First-principles data

r2SCAN run on Cu-doped Σ5 (210)[001] symmetric tilt grain boundary of bcc Mo, substitutional at a Mo site 2.3 Å from the GB plane, one solute per 0.89 nm² (remark: this method missed its lab check) finished: segregation energy relative to a substitutional site in bulk Mo (negative = favorable segregation) = -0.61 eV